{"formula": "SiO2", "sg": "Cmc21", "case": "neutral O interstitial, 24-atom cell, O-rich", "xc": "DFT-HSE06", "defect formation energy [eV]": 2.02}
{"formula": "Pt₁₂Si₃Ge", "sg": "No. 111", "xc": "PET-OMat-S (machine-learned potential)", "remark": "doubtful: the cell and its end members may not have kept one structure", "energy of mixing from Pt3Ge and Pt3Si in the I4/mcm structure [meV/atom]": 1.764}
{"formula": "MoIrCo₃Ni₃", "sg": "No. 115", "case": "Al-on-Ni substitution (next to 4 Co, 4 Ir and 4 Ni), 1 in 12", "xc": "DFT-r2SCAN", "density of states within about 0.4 eV of the Fermi level [states/eV per atom]": 0.953, "spin polarisation near the Fermi level [%]": -10.32, "largest spin moment on one atom [μB]": 1.626}
{"formula": "η-Ti3N2", "sg": "R-3m", "case": "(11-20) surface, 6.0 Å film", "xc": "DFT-r2SCAN", "work function [eV]": 3.09}
{"formula": "CoPd₃Zn₄", "sg": "No. 123", "xc": "DFT-r2SCAN", "density of states within about 0.4 eV of the Fermi level [states/eV per atom]": 0.384}
{"formula": "BaVS₂O₈", "sg": "No. 148", "case": "neutral vacancy on the S sublattice, 36-atom cell", "xc": "DFT-HSE06", "calculated widest gap near the Fermi level [eV]": 3.275, "calculated gap between filled and empty levels [eV]": 3.275, "net spin moment of the cell [μB]": 3, "largest spin moment on one atom [μB]": 0.793}
{"formula": "Ca2AuBi", "sg": "Fm-3m", "case": "(110) surface, 10.6 Å film", "xc": "DFT-HSE06", "remark": "doubtful: it includes the strain energy of another functional's geometry", "surface energy [J/m2]": 0.59}
{"formula": "Cu₂CdSnS₂Se₂", "sg": "No. 42", "xc": "DFT-HSE06", "remark": "doubtful", "calculated widest gap near the Fermi level [eV]": 0.940}